Formula  Space group  System  Method  Remark  Result
Ba-Cu compound BaCu  P63/mmc, #194  palladium-on-copper substitution (Pd_Cu) (site 2 of 2), x_Pd = 6.25%  vdW-DF-cx  doubtful: the average over energy may be far from the value at the Fermi level itself, and can even change the other way  density of electronic states g(E) within roughly 0.4 eV on either side of the Fermi level 0.660 states/eV per atom
CuAgAl2S2Se2  P1, #1  -  LDA  -  atomic volume 20.5 A^3/atom
TiNbB4 (titanium niobium boride)  P6/mmm, #191  neutral vacant titanium site (Va_Ti), periodic cell with 24 atoms  r2SCAN  -  average outward breathing displacement of the defect's nearest neighbours -0.025 Å; maximum host-atom displacement 0.025 Å
rutile-type ZrO2  P42/mnm, #136  bismuth-on-zirconium substitution (Bi_Zr), 1 of 8 replaced  PBE  doubtful: it includes the strain energy of another functional's geometry  ΔE_sub 8.38 eV
Ta4N4Se3S  I4mm  -  PBEsol  -  density 10.84 g/cc; average nearest-neighbor distance 2.320 Å; lattice parameter a 5.078 Å; lattice constant c 12.46 Å; average bond length from S to its 13 closest atoms 2.901 Å; average bond length from Se to its 13 closest atoms 2.908 Å
Al5Sb4Bi  I-4m2, #119  neutral bismuth self-interstitial (Bi_i), 50 atoms per supercell, pure elements as reference  vdW-DF-C09  doubtful: it includes the strain energy of another functional's geometry  ΔEf 2.94 eV
Pd2TeS3  -  2D sheet  PBE  -  ΔEf -0.24 eV per atom
(11-20) Li2ClBr surface  P3m1, #156  16.0 Å thick  PBEsol  -  IP 7.17 eV
MnNiSe2 (manganese nickel selenide)  R3m, #160  -  LDA  -  density of electronic states g(E) within roughly 0.2 eV on either side of the Fermi level 0.505 states/eV per atom; mean carrier speed at the Fermi energy 3.581 10⁵ m/s; spin polarisation near the Fermi level 52.33 %; maximum local spin moment 3.595 μ_B
HfZrTi2N4 (hafnium zirconium titanium nitride)  I4/mmm, #139  (100) face, 8.8 Å thick  PBEsol  -  surface energy per unit area 1.54 J m⁻²
Na2Si2Se5  Cmcm  neutral Si vacancy (site 2 of 2), 36-atom cell, from the pure elements  PW91  doubtful: it includes the strain energy of another functional's geometry  ΔEf 3.54 eV
skippenite (Bi2Se2Te)  -  2D sheet, 1-layer-thick film  PBE+D3(BJ)  -  hole conductivity effective mass (directional harmonic mean) 0.710 m_0
Cs2PdBiAs  Amm2  -  RPBE  -  calculated band gap 0.60 eV
HfTi3  -  (0001) film, about 9 Å thick, with Zr for the outermost Hf  PBEsol  -  average nearest-neighbor distance 2.751 Å; thickness excluding van der Waals radii 6.991 Å; substituent–host nearest-neighbor distance in the film 2.870 Å
Ge2AsP  Cm  -  LDA  doubtful: the gap is so narrow that the bands may be inverted  hole conductivity effective mass (directional harmonic mean) 0.275 m_0
W4Cr  R-3m  -  PET-OMat-S (machine-learned potential)  -  second-order elastic constant C44 128.0 GPa; VRH Poisson's ratio 0.300; polycrystalline longitudinal elastic wave velocity vl 5.106 km s⁻¹; speed of sound (shear waves, polycrystal) 2.729 km s⁻¹; Debye temperature (elastic) 365.2 K
(110) chalcopyrite AgGaS2 surface  I-42d, #122  4.1 Å thick  PET-MAD-S 1.6+D3(BJ) (machine-learned potential)  -  surface energy per unit area 0.54 J m⁻²
MoO3 (molybdenum oxide)  P6/mmm, #191  -  PET-MAD-S 1.6 (machine-learned potential)  -  G_VRH 105.7 GPa; Young's modulus E in the Hill approximation 260.7 GPa; second-order elastic constant C11 339.4 GPa; second-order elastic constant C12 82.82 GPa; second-order elastic constant C13 35.55 GPa; second-order elastic constant C33 489.5 GPa
In2GaP3 (indium gallium phosphide)  P3m1, #156  (11-20) face, 8.1 Å thick  r2SCAN  -  surface energy per unit area 0.70 J m⁻²
CaZrNP  R3m  (11-20) surface, 5.3 Å film  BLYP  -  CBM depth below vacuum 2.15 eV
B2 CsCl  -  neutral fluorine interstitial (F_i), periodic cell with 32 atoms  r2SCAN  -  cell spin magnetic moment 1 μ_B; maximum local spin moment 0.408 μ_B
Hf2TiCN2  I4/mmm, #139  neutral vacant carbon site (Va_C), 30 atoms per supercell, pure elements as reference  SevenNet-l3i5 (machine-learned potential)  -  ΔEf 2.03 eV
NbWSe2Te2  P-6m2, #187  antimony-on-tellurium substitution (Sb_Te), x_Sb = 25%  vdW-DF  -  density of electronic states g(E) within roughly 0.4 eV on either side of the Fermi level 0.408 states/eV per atom
MgHg3Te4  P-43m  -  PET-OMat-S (machine-learned potential)  -  atomic volume 36.3 A^3/atom
RbKAl2F8 (rubidium potassium aluminum fluoride)  Cmmm, #65  neutral vacant fluorine site (Va_F) (site 1 of 3), periodic cell with 24 atoms  PBEsol  -  cell spin magnetic moment 1 μ_B; maximum local spin moment 0.051 μ_B
Cs2PbSnICl5  Pmmm, #47  -  PBE  -  ΔEf -1.43 eV per atom
GeSn3O8  Immm, #71  phosphorus-on-oxygen substitution (P_O) (site 3 of 3), 1 of 16 replaced  r2SCAN  -  cell spin magnetic moment 1 μ_B; maximum local spin moment 0.402 μ_B
Na2BiSbO4  C2  (100) surface, 5.9 Å film  PBE+D3  -  calculated band gap 2.07 eV
Al-Ti compound Al2Ti  Fm-3m, #225  (111) face, 14.2 Å thick  vdW-DF-cx  doubtful: the cells may differ in a second way, such as a distortion that only some of them made, so their differences needn't come from the stated change  density of electronic states g(E) within roughly 0.2 eV on either side of the Fermi level 1.119 states/eV per atom
(100) ThCr2Si2-type BaCu2S2 surface  -  7.7 Å thick  rev-vdW-DF2  -  IP 3.92 eV
InGa2AlAs4  Cm  -  LDA  -  atomic volume 23.5 A^3/atom
Ga3Al3AsP5  Cm, #8  -  SevenNet-l3i5 (machine-learned potential)  -  G_VRH 39.06 GPa; Young's modulus E in the Hill approximation 100.3 GPa; highest Γ-point phonon frequency of the simulation cell 403.2 1/cm; mixing energy relative to GaAlAs2 and GaAlP2 in the P1 structure 1.873 meV/atom; VRH Poisson's ratio 0.284; Vickers hardness predicted by an empirical model 5.898 GPa